Computed values

formula  symmetry  system  functional  result
NaGaSi2O6 clinopyroxene  -  -  r²SCAN  electron polaron coupling constant α 1.93; electron polaron binding energy 155 meV; electron polaron mass 0.62 mₑ; Fröhlich α (holes) 5.68; effective longitudinal optical phonon frequency 78 meV
BaEu2PtO5  P-4b2  -  r²SCAN  Ba RMS displacement per axis at 298 K 0.091 Å; Eu RMS displacement per axis at 298 K 0.071 Å; Pt RMS displacement per axis at 298 K 0.062 Å; O RMS displacement per axis at 298 K 0.098 Å
bismuth nickel oxide  P-1  temperature: 300 K  r2SCAN+U  median mean free path of heat carriers 43 nm; median phonon group velocity (heat-carrying modes) 2.5 km/s; median lifetime of heat-carrying phonons 15 ps
SbP3O9  C2221  -  r²SCAN  wavenumber ν̃ of the most intense IR line 1090 cm^-1; intensity of the strongest IR band 2145 km/mol; total intensity of the IR-active modes 12056 km/mol; highest infrared-active longitudinal optical mode frequency 1362 cm^-1